Simulation summary

Within optB86b-vdW, RbWAs2F [P4/mmm] is found to have a density of states within about 0.2 eV of the Fermi level of 0.570 states/eV per atom. the scandium gallium aluminum oxide ScGa2AlO6 [Cm] was studied in LAK, where its mean electron effective mass equals 0.37 m_e. Within GGA-PBEsol, the ytterbium tin tungsten oxide YbSnWO6 [P4mm] (remark: doubtful) is found to have a density of states within about 0.2 eV of the Fermi level of 0.701 states/eV per atom. hexagonal InGaO3 [P63/mmc] (+1% uniaxial strain along [0001]) was studied in GGA-PBEsol, where its mean transverse strain equals -0.302 %. Within r²SCAN+D4, BiSbSeTe2 [P21/m] (+0.8% biaxial strain in the (010) plane) is found to have a calculated band gap of 0.31 eV. Within MACE-MPA-0 (machine-learned potential), NbMoIr3Co3 intermetallic [Pm] is found to have a lowest optical phonon at the zone centre (negative if imaginary) of 88.19 cm⁻¹. Within rigid-ion Morse (force field), the barium zirconium titanium oxide Ba2ZrTiO6 [P4/mmm] (+1% biaxial strain in the (100) plane) is found to have a volume of 14.0 Å³/atom. Within GLLB-SC, the potassium aluminum telluride KAlTe2 [I4/mcm] (-1% biaxial strain in the (001) plane) is found to have a calculated band gap of 3.12 eV. Within GGA-PBE, SnGeO4 [Cmmm] (+3% biaxial strain in the (010) plane) (remark: without LO-TO splitting) is found to have a highest zone-center phonon frequency of 704 cm-1. Within r²SCAN, a sheet of ZrSnTe4 is found to have a lowest optical phonon at the zone centre (negative if imaginary) of 14.30 cm⁻¹. Within GGA-PBE, the barium aluminum arsenide Ba3AlAs3 [Cmce] is found to have a mean electron effective mass of 0.67 m_e. In4Ga2PSb5 [P3m1] was studied in optB86b-vdW, where its calculated band gap equals 0.00 eV. Within GGA-PBE, the iron ruthenium phosphide FeRuP [Amm2] (on the lattice of FeCoP) is found to have a net magnetic moment of 0.42 μB/atom. the molybdenum gallium carbide Mo2GaC [P63/mmc] (on the lattice of Nb2GaC) was studied in GGA-PBEsol, where its density of states within about 0.2 eV of the Fermi level equals 0.637 states/eV per atom. the lead mercury telluride Pb3HgTe4 [R3m] was studied in r²SCAN, where its volume equals 43.6 Å³/atom. Within PET-MAD-S 1.6+D3(BJ) (machine-learned potential), NbP (niobium monophosphide) [I41md] (-4.5% biaxial strain in the (100) plane, other dimensions held) is found to have an energy relative to the unstrained cell of 83.97 meV/atom and a mean in-plane stress, positive in tension of -21.21 GPa.